Crystal	Symmetry	Case	Functional	Remark	Result
Cs2N3Br	P4/mbm, #127	(100) facet, 12.5 Å thick	MACE-MPA-0 (machine-learned potential)	-	surface energy 0.17 J/m²
strontium bismuth oxide (SrBiO3)	R3, #146	neutral vacancy on the strontium sublattice (VSr) (site 2 of 2), cell size N_atoms = 30	optB88-vdW	doubtful: the moment doesn't fit the electron count, so bands are partly filled on this k-mesh	calculated widest gap near the Fermi level 1.338 eV; calculated gap between filled and empty levels 0.000 eV
barium hexafluorotitanate	R-3m, #166	(11-20) facet, 7.4 Å thick	DFT-r2SCAN	-	surface energy 0.24 J/m²
La2Ni2O5	C2/c	-	DFT-PBEsol	doubtful: the moment doesn't fit the electron count, so bands are partly filled on this k-mesh	density of states within about 0.4 eV of the Fermi level 0.255 states/eV per atom; spin polarisation near the Fermi level -37.93 %; largest spin moment on one atom 0.964 μB
BaSrAg2Te2F2	P4mm	Pb substituting for Sr, 1 in 4	r²SCAN+SOC	doubtful: it includes the strain energy of another functional's geometry	substitution energy 4.27 eV
PdNi2Au3Sn6 intermetallic	P-3m1, #164	-	PET-OMat-S (machine-learned potential)	-	shear modulus (Hill average) 27.22 GPa; Young's modulus (Hill average) 73.93 GPa; elastic constant C11 110.2 GPa; elastic constant C12 70.58 GPa; elastic constant C13 70.49 GPa; elastic constant C33 143.7 GPa
Ga2SeS	Cm, #8	sheet, 1 monolayer	r²SCAN+D3(BJ)	doubtful	electron affinity 3.50 eV
Ag2GeS3	Imm2	(100) surface, 3.8 Å film	DFT-r2SCAN	-	surface energy 0.23 J/m²